Calculations on NaCu4Se4 in P-3m1, no. 164 with AM05 (remark: doubtful: it includes the strain energy of another functional's geometry) yield an energy of formation of -0.27 eV per atom.
With r²SCAN, we obtain for GaGe3C3N in Pm an energy of formation of 0.11 eV per atom.
With PET-OMAD-S (machine-learned potential), we obtain for Al4PAsBiSb in Pm, no. 6 an energy of formation of -0.17 eV per atom.
Calculations on MgNi2In4 in R-3m, no. 166 with MACE-MPA-0 (machine-learned potential) yield an energy of formation of -0.09 eV per atom.
With LDA, we obtain for KInGe2O6 in C2/c (remark: doubtful: it includes the strain energy of another functional's geometry) an energy of formation of -1.99 eV per atom.
With PET-MAD-S 1.6 (machine-learned potential), we obtain for Zr2TaSiC4 in P3m1 an energy of formation of -0.22 eV per atom.
With rMS-RPBEl, we obtain for Ag3Au5Sn8 in C2/m (remark: doubtful: it includes the strain energy of another functional's geometry) an energy of formation of -0.17 eV per atom.
Calculations on TiNb2C in P63/mmc, no. 194 with PBEsol yield an energy of formation of -0.31 eV per atom.
Calculations on AgTeSe4 in P2/c, no. 13 with r²SCAN (remark: doubtful: it includes the strain energy of another functional's geometry) yield an energy of formation of 0.08 eV per atom.
Calculations on Ag3Cu2 in P4/mmm, no. 123 with mBEEF (remark: doubtful: it includes the strain energy of another functional's geometry) yield an energy of formation of 0.05 eV per atom.
Calculations on Hf4Cu4Ge2Si2Bi3Sb in Fmm2, no. 42 with r2SCAN+SOC (remark: doubtful: it includes the strain energy of another functional's geometry) yield an energy of formation of -0.15 eV per atom.
With PBEsol, we obtain for Pb3CdSeTe3 in Cm an energy of formation of -0.38 eV per atom.
Calculations on Hf2TaGe2 in P4/mbm, no. 127 with optB86b-vdW (remark: doubtful: it includes the strain energy of another functional's geometry) yield an energy of formation of -0.65 eV per atom.
Calculations on Sc3ZrO in Cm with optPBE-vdW yield an energy of formation of -1.25 eV per atom.
With HSE06, we obtain for Cu4ZnCdGe2S2Se6 in Cm, no. 8 an energy of formation of -0.49 eV per atom.
Calculations on scandium(III) telluride in R-3c, no. 167 with WC (remark: doubtful: it includes the strain energy of another functional's geometry) yield an energy of formation of -1.19 eV per atom.
With r2SCAN+rVV10, we obtain for NiAgCu4Al2 in R3m (remark: doubtful: it includes the strain energy of another functional's geometry) an energy of formation of -0.14 eV per atom.
Calculations on Bi4S3O3 in Cc, no. 9 with PBEsol yield an energy of formation of -0.74 eV per atom.
Calculations on Ag2AuSn in Cmcm with r2SCAN+SOC (remark: doubtful: it includes the strain energy of another functional's geometry) yield an energy of formation of 0.04 eV per atom.
Calculations on HfTi3Mo2C4N2 in C2, no. 5 with TM yield an energy of formation of -0.94 eV per atom.
Calculations on PbCd2Se3 in C2/c with LDA (remark: doubtful: it includes the strain energy of another functional's geometry) yield an energy of formation of -0.50 eV per atom.
With HSE06+D3(BJ), we obtain for a 2D sheet of TaWS3Se in Pm, no. 6 (1 layer) (remark: doubtful: it includes the strain energy of another functional's geometry) an energy of formation of -0.88 eV per atom.
Calculations on MgRuCoGe in F-43m, no. 216 with r²SCAN yield an energy of formation of -0.11 eV per atom.
Calculations on ordered Mg0.5Zn0.5Se in P3m1, no. 156 with PBEsol yield an energy of formation of -0.92 eV per atom.
With HSE06, we obtain for CaMg5AlGa in C2/c an energy of formation of -0.12 eV per atom.
Calculations on LaNi2Al5 in Immm, no. 71 with r²SCAN yield an energy of formation of -0.64 eV per atom.
Calculations on MgBeCdSe3 in Cc, no. 9 with SevenNet-l3i5 (machine-learned potential) yield an energy of formation of -0.88 eV per atom.
Calculations on Y3PS2 in C2/m with PBEsol yield an energy of formation of -2.04 eV per atom.
Calculations on La6Sb2AsBr6 in P-31m, no. 162 with r2SCAN+D3(BJ) yield an energy of formation of -2.06 eV per atom.
With r2SCAN+D3(BJ)+SOC, we obtain for In2GaNSb2 in P3m1, no. 156 (remark: doubtful: it includes the strain energy of another functional's geometry) an energy of formation of 0.11 eV per atom.
With rev-vdW-DF2, we obtain for HfNbSn in I4/mmm, no. 139 (remark: doubtful: it includes the strain energy of another functional's geometry) an energy of formation of -0.30 eV per atom.
Calculations on ordered Ba0.5Sr1.5Au3 in Amm2, no. 38 with r²SCAN yield an energy of formation of -0.79 eV per atom.